Computed values

| Crystal | System | Method | N(E) within ~0.2 eV of EF [states/eV per atom] |
|---|---|---|---|
| SrNi2Ga2 | (001) film, about 9 Å thick (on the ordered crystal's own axes), with Pt for the outermost Ni | SG4 | 0.557 |